DFT results

1. LiAuO2 in I4_122: PBE net magnetization 0.00 μB per atom
2. NaYbTeBr in P4/mmm: r²SCAN+rVV10 net magnetization 0.00 μB per atom
3. KAgS in Pnma: HSEsol net magnetization 0.00 μB per atom
4. Ba2Co2O5 in Cc: r²SCAN net magnetization 0.00 μB per atom
5. Cu5V2O10 in C2/m: r²SCAN net magnetization 0.00 μB per atom
6. Fe3TiO6 in P1: r²SCAN+U net magnetization 0.00 μB per atom
7. Cs2LaInCl6 in Fm-3m: r²SCAN net magnetization 0.00 μB per atom
8. BiCuSBr2 in Cmcm: optB86b-vdW net magnetization 0.00 μB per atom
9. Cr2OCl2 in Fddd: HSE06 net magnetization 0.00 μB per atom
10. CaHf2O2 in R-3m: r²SCAN net magnetization 0.00 μB per atom
11. ordered HgTe0.5S0.5 in P3_221: r²SCAN+rVV10 net magnetization 0.00 μB per atom
12. Ni2B7P11 in Imm2: PBE net magnetization 0.00 μB per atom
13. MnPtO2 in C2/m: r²SCAN net magnetization 0.00 μB per atom
14. Mn(NH3)H2 in C2/m: r²SCAN+rVV10 net magnetization 0.00 μB per atom
15. TbAuSn in P63mc: r²SCAN (remark: 4f moments left out) net magnetization 0.00 μB per atom
16. LaAgZn3 in I4mm: r²SCAN net magnetization 0.00 μB per atom
17. Ni3MnFe2O8 in Cm: r²SCAN net magnetization 0.36 μB per atom
18. ThPtAl in Pnma: r²SCAN net magnetization 0.00 μB per atom
19. MgV3O4 in R3m: r²SCAN+U net magnetization 0.00 μB per atom
20. AlWF6 in C2/m: r²SCAN+U net magnetization 0.38 μB per atom
21. Cs2ReI6 in Fm-3m: r²SCAN+rVV10 net magnetization 0.00 μB per atom
22. Na2BaTiO4 in I-42m: r²SCAN net magnetization 0.00 μB per atom
23. D023 MgAg3 in I4/mmm: r²SCAN net magnetization 0.00 μB per atom
24. Ni2In-type MnNiGa: PBE net magnetization 1.09 μB per atom
25. LiMnCl3 in R3c: r²SCAN net magnetization 0.00 μB per atom
26. AuTaS4 in I4/mcm: rev-vdW-DF2 net magnetization 0.00 μB per atom
27. Be2(BH4)F3 in P21/c: r²SCAN+rVV10 net magnetization 0.00 μB per atom
28. ordered Cs0.4K0.6ZnAs in P-6m2: r²SCAN+rVV10 net magnetization 0.00 μB per atom
29. SrNi3Ge2 in P6_3/mmc: r²SCAN net magnetization 0.00 μB per atom
30. BaCu2P4 in Fddd: r²SCAN net magnetization 0.00 μB per atom
31. RbLuMgSe3 in Cmcm: r²SCAN+rVV10 net magnetization 0.00 μB per atom
32. YScMgCd in F-43m: r²SCAN net magnetization 0.07 μB per atom